DFT results

| formula | space group | system | functional | remark | magnetic moment [μB/atom] |
|---|---|---|---|---|---|
| B2 GdAl | - | (110) surface, d$_{slab}$ = 7.6 Å | r2SCAN+SOC | - | 3.94 |
| MnRhTe | F$\bar{4}$3m | (110) surface, d$_{slab}$ = 10.7 Å | DFT (PBEsol) | - | 1.33 |
| RuCo$_{2}$Cu$_{4}$Au$_{2}$ | Immm | - | HSE06 hybrid DFT | - | 0.69 |
| Sr$_{2}$FeNbO$_{6}$ | P2$_{1}$/c | (010) surface, d$_{slab}$ = 5.6 Å | r2SCAN meta-GGA | not the ground state | 0.50 |
| Cu$_{2}$Ge$_{3}$O$_{8}$ | C2/m | (100) surface, d$_{slab}$ = 9.6 Å | HLE16 | not the ground state | 0.15 |
| GdPtP | P$\bar{6}$m2 | (11$\bar{2}$0) surface, d$_{slab}$ = 8.2 Å | r2SCAN meta-GGA | - | 2.37 |
| RuIrCo$_{3}$ | Imm2 | (010) surface, d$_{slab}$ = 7.1 Å | BEEF-vdW | - | 0.81 |
| VSe$_{2}$ | Cmcm | - | DFT-LDA | - | 0.28 |